DFT results

We ran DFT (r2SCAN) on an O atom (bonded to 3 In and 1 Zn; 3.03 Å from the defect) at an O vacancy with one H 4.6 Å away (charge -1; as H on metal; the missing O was bonded to 3 In and 1 Zn; the metals nearest to the vacant site are In at 1.7 Å, In at 2.3 Å, In at 2.5 Å, In at 2.5 Å and Zn at 3.5 Å) in amorphous ternary oxide containing indium and zinc in a mole ratio of 1 to 1 (remark: such values missed their lab check; a learned potential made the glass; it may ionize in a larger cell; metals trap two of the electrons, and in HSE06 such forms are almost never as stable as charge +1) and found that its nuclear quadrupole coupling constant C_Q of ¹⁷O is 4.10 MHz and its asymmetry ηQ of the quadrupole coupling tensor is 0.70.